The (0001) face of Ba3Ta6Si4O26 (#189) (Ba3O3 termination above 6 O, from the bulk band edges) was studied in HSE06, where its VBM depth below vacuum equals 4.41 eV.

The (100) face of MnCrGeO6 (#102) (3 O termination above MnCrGe, from the bulk band edges) was studied in r2SCAN+U, where its VBM depth below vacuum equals 8.02 eV.

Within HSE06, the (10-1) face of TiVO4 (#14) (2 O termination above TiV, from the bulk band edges) is found to have a VBM depth below vacuum of 8.16 eV.

Within r2SCAN+U, the (31-1) face of Y2MgMnO6 (#12) (2 O termination above O, from the bulk band edges) is found to have a VBM depth below vacuum of 6.81 eV.

Within r2SCAN+rVV10, the (001) face of C12H36AgBiI12N4 (#2) (I termination above I and H, from the bulk band edges) is found to have a VBM depth below vacuum of 5.84 eV.

The (10-11) face of NASICON-type BaTi4(PO4)6 (O termination above O, PO2 and Ti, from the bulk band edges) was studied in r2SCAN, where its VBM depth below vacuum equals 10.26 eV.

Within r2SCAN, the (001) face of Y2Cu2O5 (#33) (a half layer of O termination above Cu, from the bulk band edges) is found to have a VBM depth below vacuum of 5.65 eV.

The (01-12) surface of La4Ti3O12 (R-3) (ending in TiO over O, from the bulk band edges) was studied in r2SCAN, where its VBM depth below vacuum equals 5.71 eV.

The (010) face of CuV3O8 (#2) (VO termination above O, from the bulk band edges) was studied in r2SCAN, where its VBM depth below vacuum equals 6.35 eV.

The (001) face of tetragonal CuCr2O4 (#141) (a half layer of Cu termination above Cr2O4, from the bulk band edges) was studied in r2SCAN, where its VBM depth below vacuum equals 4.90 eV.

Within r2SCAN, the (100) surface of SnS2 (Fd-3m) (ending in SnS2 over SnS2, from the bulk band edges) is found to have a VBM depth below vacuum of 6.77 eV. When SnS2 (P-3m1) is measured, the ionisation energy is 6.44 eV (single crystal, 300 K, slight surface contamination, possible band bending, XPS).

The (110) face of MnV4Se8 (#216) (Se (out of VSe) termination above a half layer of Se, V (out of VSe) and MnV2Se4, from the bulk band edges) was studied in r2SCAN, where its VBM depth below vacuum equals 5.38 eV.